Calculated properties

Task: estimate the PBEsol result for Al5 As5 In1 Sb1 [P3m1].
Answer: onset of strong absorption (10 per μm) 2.404 eV, reflectance at 589 nm 36.19 %, refractive index at 589 nm 4.002, extinction coefficient at 589 nm 0.257, refractive index at 193 nm 1.048 and extinction coefficient at 193 nm 2.502

Q: What does r2SCAN give for Ba2 H3 In3 Sn3 Sr1 [R3]?
A: The onset of strong absorption (10 per μm) is 1.461 eV, the reflectance at 589 nm is 49.49 %, the refractive index at 589 nm is 4.966, the extinction coefficient at 589 nm is 1.933, the refractive index at 193 nm is 0.725 and the extinction coefficient at 193 nm is 1.782.